Compound; Symmetry; Case; Theory; Remark; Static dielectric constant κ; expt.
cesium hexafluorobismuthate; R-3; -; LDA; -; 5.3; -
columbite-type tin dioxide; -; (010) plane strained biaxially by +1%; GGA-PBEsol; doubtful; 13.0; unstrained SnO2 (cassiterite, P42/mnm): static permittivity = 13 (natural mineral grains)
Zr₂N₂O; I4/mmm; -; GGA-PBE; -; 15.7; -
ordered Al₀.₅Ga₀.₅N; P3m1; ε_[1-100] = -1.5%, uniaxial; GGA-PBE; -; 9.6; -
ZrO2; P42/nmc; -2.25% uniaxial strain along [110]; GGA-PBEsol; -; 43.0; unstrained ZrO2 (tetragonal, P42/nmc): static permittivity = 26 (ceramic, 298 K, at 100 kHz)
Sc₈InGaAl₂N₁₂; P-1; (001) plane strained biaxially by -4.5%; GGA-PBE; doubtful; 40.7; -
ZrTiCo₂As₂; P-4m2; -; BLYP; doubtful; 31.7; -
ordered Ga₀.₅Al₀.₅P; P-4m2; ε_[100] = +1.6%, uniaxial; GGA-PBE; -; 11.8; -
cristobalite-type boron phosphate; -; (001) plane strained biaxially by -3%; GGA-PBE; -; 5.0; -
orthorhombic CaCl2; Pnnm; -2% biaxial strain in the (100) plane; GGA-PBEsol; -; 7.4; unstrained CaCl2 (deformed rutile, Pnnm): static permittivity = 10.5
ordered Sn₀.₅Si₀.₅O₂; Cmmm; keeping the TiSiO₄ lattice; GGA-PBE; -; 11.0; -
calcium bromide chloride; P2/m; (001) plane strained biaxially by +2.4%; GGA-PBEsol; -; 7.6; -
yttrium orthoaluminate; R-3c; -; GGA-PBEsol; -; 60.5; YAlO3 (Pnma): static permittivity = 15.7 (at microwave frequency)
rutile (titanium dioxide); -; (001) plane strained biaxially by +1%; r²SCAN+D3(BJ); -; 669.6; unstrained TiO2 (rutile, P42/mnm): static permittivity = 114 (pigment)
wurtzite ZnTe; P63mc; -; GGA-PBEsol; doubtful; 11.0; ZnTe (zincblende, F-43m): static permittivity = 10.1 (single crystal)
beta-potassium carbonate; -; -; GGA-PBE; -; 8.2; K2CO3 (phase not stated): static permittivity = 4.96 (291 K, at 0.2 MHz)